First-principles data

Formula & Space group & Case & Theory & Remark & Result & measured \\
\hline
Na3TlI4 & #65 & - & DFT-PBEsol & - & static dielectric constant 9.6 & - \\
Y5In3 & #15 & hafnium substitutional on yttrium (6-fold site), sublattice concentration 1/20 & DFT-r2SCAN & doubtful: the average over energy may be far from the value at the Fermi level itself, and can even change the other way & density of states within about 0.4 eV of the Fermi level 0.811 states/eV per atom & - \\
(11-20)-oriented ZnInPS surface & #160 & 8.0 Å thin film & DFT-r2SCAN & - & electron affinity 3.73 eV & - \\
EuMg2Sb2 & #164 & arsenic substitutional on antimony, As doping level: 16.7% & SCAN+rVV10 & - & density of states within about 0.4 eV of the Fermi level 1.241 states/eV per atom; spin polarisation near the Fermi level 99.23 %; net spin moment of the cell 21 μB; largest spin moment on one atom 6.652 μB & - \\
Hf2FePtSb2 & #122 & - & DFT-PBEsol & - & formation energy -0.77 eV per atom & - \\
FeB-type titanium monosilicide & - & - & DFT-r2SCAN & - & density of states within about 0.4 eV of the Fermi level 0.373 states/eV per atom & - \\
SrHfCu4Al2 & P-6m2 & neutral Hf-on-Cu antisite (11-fold site), 32-atom cell, from the pure elements & DFT-r2SCAN & - & formation energy 1.75 eV & - \\
Pd9AgSn2 & #123 & neutral tin monovacancy, 24 atoms/cell & DFT-r2SCAN & - & mean outward shift of the defect site's first shell of neighbours -0.028 Å; largest shift of a host atom 0.072 Å & - \\
Ti4GaSn & #187 & - & PET-OMAD-S (machine-learned potential) & - & elastic constant C44 54.50 GPa; Poisson's ratio (Hill average) 0.304; longitudinal speed of sound in a polycrystal 5.604 km/s; transverse speed of sound in a polycrystal 2.975 km/s; elastic Debye temperature 387.0 K & - \\
Fe3Ge & Pm-3m & Ru substituting for Ge, 1 in 8 & DFT-PBEsol & doubtful & net spin moment of the cell 49.25 μB & - \\
WMo2O8 & #164 & nanosheet, layer count 2 & r²SCAN+rVV10 & - & work function 5.92 eV & - \\
Tl3In2I5 & #12 & neutral indium antisite on the thallium site (site 2 of 2), 30-atom simulation cell, with respect to the elemental phases & SOGGA & doubtful: it includes the strain energy of another functional's geometry & formation energy 0.46 eV & - \\
TaW5Mo4 & P4/mmm & - & r²SCAN+rVV10+SOC & doubtful: it includes the strain energy of another functional's geometry & formation energy -0.04 eV per atom & - \\
6R-calcium disilicide & #166 & sodium substitutional on calcium, sublattice concentration 1/8 & DFT-PBEsol & - & substitution energy 1.40 eV & - \\
Bi3InS6 & #8 & zinc substitutional on bismuth (site 3 of 3), sublattice concentration 1/9 & rVV10 & doubtful: the moment doesn't fit the electron count, so bands are partly filled on this k-mesh & net spin moment of the cell 0.635 μB; largest spin moment on one atom 0.099 μB & - \\
(11-20)-oriented CdZn2Se2Te surface & #156 & 8.4 Å thin film & DFT-PBEsol & - & ionization potential 5.54 eV & - \\
SnS (tin monosulfide) & #19 & (001) slab, 13.9 Å thin film & WC & doubtful: the cells may differ in a second way, such as a distortion that only some of them made, so their differences needn't come from the stated change & ionization potential 4.61 eV & SnS (Pnma): ionisation energy 4.71 eV (single crystal, 300 K, XPS) \\
CuZn3Ga & #63 & - & r²SCAN+rVV10 & - & density of states within about 0.2 eV of the Fermi level 0.188 states/eV per atom & - \\
Mg5Ag4Zn & P4/mmm & - & PET-OMat-S (machine-learned potential) & - & shear modulus (Hill average) 26.87 GPa; Young's modulus (Hill average) 70.10 GPa; elastic constant C11 75.17 GPa; elastic constant C12 51.84 GPa; elastic constant C13 51.97 GPa; elastic constant C33 75.68 GPa & - \\
(001)-oriented MgZn2 surface & #15 & 7.2 Å thin film & DFT-r2SCAN & - & mean distance to the nearest neighbour 2.732 Å; distance between the film's outermost nuclei 5.291 Å; shortest distance between two atoms 2.713 Å & - \\
CaLa3In12 & P4/mmm & neutral In interstitial, 32-atom cell & SOGGA & - & density of states within about 0.4 eV of the Fermi level 0.491 states/eV per atom & - \\
Zr6VSb2 & #157 & indium substitutional on antimony, sublattice concentration 1/6 & DFT-HSE06 & - & substitution energy 1.53 eV & - \\
LaInO3 (lanthanum indate) & #194 & (10-10) slab, 13.2 Å thin film & DFT-HSE06 & - & calculated band gap 3.48 eV & - \\
(010)-oriented Pb4AsI5 surface & #12 & 8.9 Å thin film & TASK & - & electron affinity 3.05 eV & - \\
MnAlB & C2/m & (010) surface, 7.3 Å film & DFT-PBEsol & - & surface energy 2.68 J/m² & - \\
Ba2Au5As3 & #21 & lead substitutional on gold (site 4 of 4), sublattice concentration 1/15 & SCAN+rVV10 & doubtful: it includes the strain energy of another functional's geometry & substitution energy 0.55 eV & - \\
cubic barium disilicide & - & neutral nitrogen interstitial, 24-atom cell, Si-rich growth conditions & DFT-PBEsol & doubtful & formation energy -0.75 eV & - \\
MnCo2Ni2Pt3 & #8 & - & MACE-MPA-0 (machine-learned potential) & - & transverse speed of sound in a polycrystal 2.373 km/s; elastic Debye temperature 334.7 K & - \\
(100)-oriented Ga3Al2P3Sb2 surface & #44 & 4.0 Å thin film & DFT-HSE06 & - & mean distance to the nearest neighbour 2.360 Å; distance between the film's outermost nuclei 3.016 Å; shortest distance between two atoms 2.287 Å & - \\
(110)-oriented ZnGa4Al5 surface & #10 & 8.1 Å thin film & DFT (LDA) & doubtful & density of states within about 0.2 eV of the Fermi level 0.376 states/eV per atom & - \\
Y2RhSi2 & #12 & neutral yttrium antisite on the rhodium site, 30 atoms/cell & vdW-DF-cx & - & density of states within about 0.4 eV of the Fermi level 0.647 states/eV per atom & - \\
Nb3Te & Pm-3n & - & WC & - & density of states within about 0.4 eV of the Fermi level 0.546 states/eV per atom & - \\